{"formula": "YSc3InN5", "sg": "Cmmm", "xc": "PBEsol", "E_form [eV atom⁻¹]": -1.53}